Simulation summary

formula, space group, system, measured, functional, remark, result
monoclinic Ti2NbN3 (titanium niobium nitride), "C2/m, monoclinic", -, -, MACE-MPA-0 (machine-learned potential), -, shear modulus (Hill average) 137.2 GPa; Young's modulus (Hill average) 351.6 GPa; Poisson's ratio (Hill average) 0.281; longitudinal speed of sound in a polycrystal 8.390 km/s; transverse speed of sound in a polycrystal 4.631 km/s; elastic Debye temperature 713.7 K
trigonal MgCdSe2 (magnesium cadmium selenide), "P3m1, trigonal", -, -, PET-OMAD-S (machine-learned potential), -, volume 27.2 Å³ per atom
hexagonal TaNbP2 (tantalum niobium phosphide), "P-6m2, hexagonal", "biaxially strained by +2.25% in the (0001) plane, cell otherwise fixed", -, revPBE, -, mean Fermi velocity 3.608 10⁵ m/s
rhombohedral ScZnInO4 (scandium zinc indium oxide), "R3m, rhombohedral", under +3% shear between [0001] and [11-20], -, GGA-PBEsol, -, mean distance to the nearest neighbour 2.024 Å; shortest distance from O to its first shell of neighbours 1.958 Å; longest distance from O to its first shell of neighbours 2.239 Å
orthorhombic GeSiTa2, "Pmm2, orthorhombic", uniaxial [010] strain of +1%, -, GGA-PBEsol, -, volume 16.1 Å³ per atom
H2MnO2, -, "nanosheet, in-plane strain: -1%, biaxial", -, MACE-MPA-0 (machine-learned potential), -, "energy relative to the unstrained cell 1.166 meV/atom; mean in-plane stress, positive in tension -0.962 N/m"
rock-salt BaS, Fm-3m, +2% uniaxial strain along [001], unstrained BaS (Fm-3m): static permittivity 11.3, GGA-PBEsol, -, static permittivity 15.4
orthorhombic KLiAu2S2 (potassium lithium gold sulfide), "Amm2, orthorhombic", -0.8% equibiaxial strain in (001), -, PET-MAD-S 1.6+D3(BJ) (machine-learned potential), -, lowest optical phonon at the zone centre (negative if imaginary) -141.2 cm⁻¹
Cu3Au-type HfRh3, -, at p = 15 GPa, -, PET-OMat-S (machine-learned potential), -, lowest optical phonon at the zone centre (negative if imaginary) 148.6 cm⁻¹
orthorhombic TiZrGe (titanium zirconium germanide), "Cmcm, orthorhombic", -1.2% equibiaxial strain in (001), -, r²SCAN+SOC, doubtful: it includes the strain energy of another functional's geometry, energy relative to the unstrained cell 10.93 meV/atom
hexagonal Nb-Cu compound NbCu, "P-6m2, hexagonal", -, -, GGA-PBE, -, density 8.424 g/cm³; mean distance to the nearest neighbour 2.762 Å; lattice constant a 2.762 Å; lattice constant c 4.669 Å; mean distance from the Nb site to its 12 nearest neighbours 2.794 Å
In2SeTe, -, nanosheet, -, GGA-PBE, -, lowest optical phonon at the zone centre (negative if imaginary) 32.85 cm⁻¹
orthorhombic AlAsIn4N4, "Imm2, orthorhombic", -, -, rev-vdW-DF2, -, energy of formation -0.19 eV per atom
anti-K2NiF4-type Ba4OSb2, -, -, -, PET-OMat-S+D3(BJ) (machine-learned potential), -, bulk modulus 37 GPa
tetragonal GdPd2P2 (gadolinium palladium phosphide), "I4/mmm, tetragonal", same cell size and shape as CaPd2P2, -, GGA-PBE, -, net moment 1.38 μB per atom
cubic Ge4Si3Sn, "P-43m, cubic", -, -, SevenNet-0 (machine-learned potential), -, energy of formation 0.02 eV per atom
cubic CaO6PbSnZr, "F-43m, cubic", -, -, mBJ, doubtful: the gap is so narrow that the bands may be crossed or inverted, computed band gap 0.02 eV
orthorhombic MgCd2ZnTe4 (magnesium cadmium zinc telluride), "Pmmm, orthorhombic", at p = 3 GPa, -, HSE06, -, computed band gap 0.00 eV
B2 WMo, Pm-3m, -3% uniaxial strain along [111], -, EAM (force field), -, lowest optical phonon at the zone centre (negative if imaginary) 187.5 cm⁻¹
monoclinic CdZn3F8 (cadmium zinc fluoride), "C2/m, monoclinic", -, -, revPBE+D3(BJ), -, volume 13.0 Å³ per atom
tetragonal InSc2N3 (indium scandium nitride), "I4/mmm, tetragonal", -, -, GGA-PBE, -, density 5.657 g/cm³; mean distance to the nearest neighbour 2.238 Å; lattice constant a 3.236 Å; lattice constant c 13.83 Å; mean distance from the In site to its 6 nearest neighbours 2.318 Å
Sn2GeTe4Se2, -, sheet, -, GGA-PBEsol, -, work function 5.16 eV
trigonal Ca3SnI8 (calcium tin iodide), "P3m1, trigonal", -, -, optB88-vdW, -, volume 40.4 Å³ per atom
tetragonal Ti-Ta-Mo compound TiTaMo6, "P4/mmm, tetragonal", at p = 1.5 GPa, -, rSCAN, -, volume 15.8 Å³ per atom